{"formula": "TiPd₂Zn", "sg": "I4/mmm", "case": "Zr(Ti), substituted fraction x = 1/8", "xc": "r2SCAN+rVV10", "substitutional energy [eV]": -0.1}
{"formula": "B-Ta2O5", "sg": "C2/c", "case": "Ir substituting for Ta, 1 in 8", "xc": "SevenNet-0 (machine-learned potential)", "substitutional energy [eV]": 8.3}
{"formula": "Zr2AuAl2", "sg": "C2/m", "case": "Ag substituting for Au, 1 in 6", "xc": "DFT-PBEsol", "substitutional energy [eV]": 1.1}
{"formula": "Cd₆HgSeTe₆", "sg": "R3m", "case": "Br(Te) (site 4 of 6), substituted fraction x = 1/18", "xc": "DFT-r2SCAN", "substitutional energy [eV]": 0.1}
{"formula": "TiPt₂Se₃Te₃", "sg": "P3m1", "case": "Cl(Te) (site 3 of 3), substituted fraction x = 1/12", "xc": "optPBE-vdW", "remark": "doubtful: it includes the strain energy of another functional's geometry", "substitutional energy [eV]": -0.2}
{"formula": "La₅Ir₂Sn", "sg": "Fmmm", "case": "Bi(Sn), substituted fraction x = 1/4", "xc": "PET-MAD-S 1.6 (machine-learned potential)", "substitutional energy [eV]": -0.4}
{"formula": "V₄GaC₂", "sg": "Cmcm", "case": "In(Ga), substituted fraction x = 1/6", "xc": "SevenNet-l3i5 (machine-learned potential)", "substitutional energy [eV]": 1.5}
{"formula": "NbRh", "sg": "Pmma", "case": "Ti(Nb) (site 2 of 2), substituted fraction x = 1/12", "xc": "DFT (LDA)", "remark": "doubtful: it includes the strain energy of another functional's geometry", "substitutional energy [eV]": -0.3}
{"formula": "ScO₂", "sg": "C2/m", "case": "Zr(Sc), substituted fraction x = 1/8", "xc": "DFT-PBEsol", "substitutional energy [eV]": 0.8}
{"formula": "Ta2GaC MAX phase", "sg": "P63/mmc", "case": "Sc substituting for Ta, 1 in 16", "xc": "DFT-r2SCAN", "substitutional energy [eV]": -0.8}
{"formula": "cubic Nb₃Sn", "case": "W(Sn), substituted fraction x = 1/8", "xc": "DFT-HSE06", "remark": "doubtful: it includes the strain energy of another functional's geometry", "substitutional energy [eV]": 0.4}
{"formula": "Y₃SnTe₂", "sg": "C2/c", "case": "Se(Te) (site 2 of 2), substituted fraction x = 1/12", "xc": "optB88-vdW", "remark": "doubtful: it includes the strain energy of another functional's geometry", "substitutional energy [eV]": -0.6}
{"formula": "zinc-blende InSb", "case": "Ti(In), substituted fraction x = 1/16", "xc": "BEEF-vdW", "remark": "doubtful", "substitutional energy [eV]": 0.7}
{"formula": "Zn₂SSe", "sg": "Pm", "case": "P(Se) (site 2 of 4), substituted fraction x = 1/8", "xc": "DFT-PBEsol", "substitutional energy [eV]": 1.9}
{"formula": "Ba₂Ag₅BiS₆", "sg": "C2/m", "case": "P(S) (next to 1 Ag, 3 Ba and 2 Bi), substituted fraction x = 1/18", "xc": "PBEsol+D3(BJ)", "remark": "doubtful: it includes the strain energy of another functional's geometry", "substitutional energy [eV]": 2.6}
{"formula": "MgCd₃Te₄", "sg": "Amm2", "case": "S(Te) (next to 2 Cd and 2 Mg), substituted fraction x = 1/16", "xc": "DFT-HSE06", "remark": "doubtful: it includes the strain energy of another functional's geometry", "substitutional energy [eV]": -0.4}
{"formula": "Mo5B2P", "sg": "Fmmm", "case": "Se substituting for P, 1 in 4", "xc": "DFT-PBEsol", "substitutional energy [eV]": 2.2}
{"formula": "1T-TiS₂", "case": "I(S), substituted fraction x = 1/18", "xc": "vdW-DF2", "remark": "doubtful: it includes the strain energy of another functional's geometry", "substitutional energy [eV]": 0.4}
{"formula": "La₆CoZn₂", "sg": "P-62m", "case": "Cd(Zn), substituted fraction x = 1/6", "xc": "DFT-PBEsol", "substitutional energy [eV]": -0.1}
{"formula": "LaPt4CuGa2", "sg": "R-3m", "case": "Si substituting for Ga, 1 in 8", "xc": "r2SCAN+SOC", "substitutional energy [eV]": -0.2}
{"formula": "Co₂NiCuAl₄", "sg": "Pmm2", "case": "Ir(Co) (site 1 of 2), substituted fraction x = 1/8", "xc": "DFT-r2SCAN", "substitutional energy [eV]": -1.0}
{"formula": "Ba₂SrPd₄Bi₃", "sg": "C222", "case": "Sn(Bi) (5-fold site), substituted fraction x = 1/9", "xc": "PET-OMAD-S (machine-learned potential)", "substitutional energy [eV]": -0.3}
{"formula": "Cs₂TlSb", "sg": "Imm2", "case": "As(Sb), substituted fraction x = 1/9", "xc": "r2SCAN+rVV10+SOC", "remark": "doubtful: it includes the strain energy of another functional's geometry", "substitutional energy [eV]": 0.1}
{"formula": "B11 TiAg", "case": "Pb(Ti), substituted fraction x = 1/16", "xc": "r2SCAN+SOC", "remark": "doubtful: it includes the strain energy of another functional's geometry", "substitutional energy [eV]": 0.8}